Simulation summary

3C-SiC, iodine replacing carbon, N_defect = 1e20 cm^-3, charge state +3, free-carrier scattering omitted
functional: HSE06 (partly with r2SCAN force constants) + T-matrix and Boltzmann transport
remark: the same calculation in r2SCAN missed its lab check on dopants that give free carriers; the defect's scattering is probably a little low; may not be converged in the phonon mesh; from a small supercell, whose images affect the defect strongly
relative reduction in κph (300 K): 68 %
defect contribution to the thermal resistivity at 300 K: 3.9 m K/kW